Computed values

Within r2SCAN meta-GGA, DyMgPd (P-62m) (remark: 4f moments left out) is found to have a net spin moment of 0.0 μB per atom.

Within the RPA on formation and cohesion (on r2SCAN's orbitals), CaCu2Zn3 (P6/mmm) is found to have a RPA formation energy of -0.21 eV/atom and a RPA cohesive energy of 2.11 eV/atom.

Within r2SCAN meta-GGA, Y2Ni12P7 (P-6) is found to have a mean atomic volume of 12 Å3/atom.

InSbO4 (P2/c) (NM calculation) was studied in r2SCAN meta-GGA, where its computed energy gap equals 1.9 eV.

Lu(SeO3)Cl (Pnma) was studied in r2SCAN+U, at the ground state's structure, where its estimated depth of the Ce³⁺ 5d level below the conduction band edge equals 0.38 eV.

Within r2SCAN+rVV10, BiSbS3 (Pnma) is found to have a crystal density of 5.68 g/cm³, an energy above the convex hull of competing phases of 4 meV/atom and an E_coh per atom of 3.30 eV/atom.

Within the RPA on parting layers (on PBEsol's orbitals, with r2SCAN+rVV10's spacing and relaxation), HfGe2F8 (C2/m) is found to have an ACFDT-RPA exfoliation energy E_exf of 9.2 meV Å⁻².

TaCu (P4/nmm) was studied in r2SCAN+rVV10, where its crystal density equals 13.83 g/cm³, its energy above the convex hull of competing phases equals 60 meV/atom, its E_coh per atom equals 6.18 eV/atom and its D(EF) equals 0.77 per eV per atom.

the Zr2GaC MAX phase(0001) surface was studied in the study of adsorption in HSE06 (starting from r2SCAN's structures), where its HSE06 ΔE_ads(H) equals -1.589 eV.

Nb5C2 (C2/c) was studied in DFT-LDA, where its modulus of rigidity (G) equals 78 GPa and its Young's modulus equals 210 GPa.

Within r2SCAN meta-GGA, the LaPt2Al3(20-1) surface (C2/m) is found to have a surface energy σ of 1.4 J m⁻².

Within DFT (r2SCAN+U), In3VO6 (R-3) (start: r²SCAN+U) is found to have a r²SCAN+U bandgap before the G₀W₀ correction of 0.29 eV.

Within RPBE, the (010) surface of In3SbTe3 (Cm) (remark: relaxed again to a volume 14% larger than its try's) is found to have a RPBE-calculated hydrogen adsorption energy ΔE_H* of 0.77 eV.

Fe2CoAl (F-43m) was studied in r2SCAN meta-GGA, where its formation energy equals -0.2 eV/atom.

Within r2SCAN meta-GGA, ThNi3Si2 (C2/m) is found to have a crystal density of 8.70 g/cm³, an energy above the convex hull of competing phases of 31 meV/atom, an E_coh per atom of 5.61 eV/atom and a D(EF) of 0.55 per eV per atom.

Within r2SCAN+rVV10, orthorhombic BaF2 (Pnma) is found to have an elongation of the equilibrium crystal habit of 1.007, an equilibrium morphology flatness of 1.02, an area fraction of the dominant facet family in the Wulff shape of 30 %, a mean surface energy of the equilibrium morphology of 0.62 J m⁻², a formation energy ΔEf for a 5 nm crystallite of -4.131 eV/atom and a sphericity Ψ of the equilibrium particle shape of 0.94. As measured, BaF2 (Fm-3m) has a surface energy of 0.28 J/m² (single crystal, solid-vapour).

Within r2SCAN meta-GGA, Gd2BiN (P4/nmm) is found to have a computed energy gap of 0.0 eV.

Within r2SCAN+rVV10, LiSn3 (I4/mmm) is found to have an elongation of the equilibrium crystal habit of 1.05, an equilibrium morphology flatness of 1, an area fraction of the dominant facet family in the Wulff shape of 24 %, a mean surface energy of the equilibrium morphology of 0.481 J m⁻², a formation energy ΔEf for a 5 nm crystallite of 0.015 eV/atom and a sphericity Ψ of the equilibrium particle shape of 0.98.

KFeMo2O8 (P-3m1) was studied in r2SCAN+U, where its crystal density equals 3.48 g/cm³ and its energy above the convex hull of competing phases equals -7 meV/atom. Experiment gives KFeMo2O8 (P-3c1) a density of 3.36 g/cm³ (directly measured density).

Within r2SCAN meta-GGA, a neutral Mg vacancy defect in Ba4MgAg3 (Pmm2) (Mg-rich) is found to have a ΔEf of 0.1 eV.

Gd(SeO3)Cl (Pnma) was studied in r2SCAN meta-GGA, where its incompressibility equals 40 GPa.

the HfTiInN(01-11) surface (P-3m1) was studied in r2SCAN+rVV10, where its vacuum work function equals 4.0 eV.

Within r2SCAN meta-GGA, a neutral Se vacancy defect in CdIn4As4Se (R3m) is found to have a vacancy-induced change in total magnetic moment of 0.00 Bohr magnetons.

Within vdW-DF3-opt2, TaTe5 (Cmcm) is found to have a crystal density of 7.46 g/cm³, an energy above the convex hull of competing phases of 52 meV/atom and a D(EF) of 0.49 per eV per atom.